Computed values

r2SCAN ΔSCF on r2SCAN+rVV10 geometries predicts that an I atom (in H2ISi; bonded to Si, and to La of the surface) of reacted SiH2I2 (split into H2ISi (on La and O) and I (on La)) on pristine hexagonal La2O3(0001) (at a coverage of 0.83/nm²) (remark: not checked against measurements; other products may be lower; a little less sure, as it converged slowly) has an I 3d5/2 XPS chemical shift referenced to the I atom bonded to Si in the free SiH2I2 molecule of -1.51 eV and a final-state effect on the I 3d5/2 core-electron binding energy shift from I bonded to Si in gaseous SiH2I2 of -1.02 eV. HSE06 predicts that a Zn substitutional on Al paired with a Ti substitutional on Al in 2H-AlN (charge -1, spin 1/2, about Cs symmetry, nucleus: Al with 4 N at 1.84 to 1.90 Å, 3.12 Å from the atom with the most spin, mean of 2 alike) (remark: the isotropic part lacks core polarization) has an aluminum-27 A-tensor principal value closest to zero of 5.20 MHz, an aluminum-27 A-tensor principal value ranked second by magnitude of 5.35 MHz and a principal ²⁷Al hyperfine coupling of largest magnitude of 7.88 MHz. BEEF-vdW on rev-vdW-DF2 geometries predicts that an ordered monolayer of the phosphonic acid C6H7O3P (R-PO(OH)2 → RPO3H* + H*, R = phenyl, H* on a surface anion) on bare tetragonal SrTiO3(001), TiO2-ended (2.2 molecules/nm², 2 per cell) (remark: not checked against measurements) has an average reaction energy per adsorbate (uncoated surface and gas as reference, negative = favourable) of -2.87 eV. PBEsol on HSE06 geometries predicts that an Y substitutional on Hf paired with a F substitutional on O in baddeleyite-type HfO2 (charge -1, spin 1/2, on the O site with 3 Hf at a mean 2.08 Å, about C1 symmetry, nucleus: Hf with 6 O at 2.07 to 2.27 Å and 1 F at 2.16 Å, with the most spin) has a spin-up minus spin-down electron count in the atom's Voronoi cell of 0.225 electrons. RPBE//r2SCAN+rVV10 gives the reaction Hf(acac)2* + F* + Sn(acac)2(g) → Hf(acac)3* + SnF(acac)(g) at a top Hf atom (originally bonded to 6 F) on amorphous-phase HfOF2 (surface area of 1.39 nm² per cell) (remark: not checked against measurements; a state may be metastable; crowded by its periodic images; one site of one small amorphous model) a reaction energy of ligand uptake of 0.94 eV. PBE0-D3(BJ)/SMD//B3LYP-D4 with 12 explicit outer waters gives the formation of neutral [Pb(C2H3O2)(OH)(H2O)] plus H2O and H⁺ from the [Pb(C2H3O2)(H2O)3]⁺ cation in water (ligand, in any protonation state: acetate) (remark: the same calculation in ωB97M-V/SMD missed its lab check; the method's mean absolute error on like measurements is 2.2 log units) an acid dissociation exponent at 25 °C of 5.6. PBEsol predicts that a single Al atom adsorbed at an A-type, square-microfaceted step of Au(111) (remark: the same calculation in r2SCAN+rVV10 missed its lab check on barriers; the adatom is metastable, as it's lower once it enters or rearranges the surface) has a terrace migration energy for hopping, upper terrace of 0.086 eV, an Ea for hopping along the step foot of 0.718 eV, a downhill hopping barrier across the step, from the upper edge of 0.192 eV and an Ehrlich–Schwoebel barrier for hopping (step-descent saddle energy minus terrace saddle energy) of 0.106 eV. r2SCAN+rVV10 predicts that the band of the bend of CH bonded to C and Si (the lower in wavenumber of 2 such; one mode per cell) at the reacting site after the step C2H2(g) → C2H2* (at the two atoms of one dimer (bare Si and bare Si)) on (2×1) Si(001) with H termination everywhere else (in-plane cell area of 2.4 nm²) (remark: not checked against measurements; the product may have lower forms) has an infrared intensity per cell for polarization perpendicular to the surface of 0.0 km/mol.